cubic BiEuHg2 [Fm-3m] was studied in r²SCAN+rVV10, where its calculated E_gap equals 0.00 eV.
Within HSE06 hybrid DFT, monoclinic AlBe4LiN4 [P2/c] is found to have a calculated direct band gap of 5.74 eV.
triclinic K2Mo4O13 was studied in r²SCAN+rVV10, where its enthalpy of formation equals -2.20 eV atom⁻¹.
orthorhombic Mg3Ni2Tb2 [Cmmm] was studied in GGA-PBE, where its incompressibility equals 51 GPa.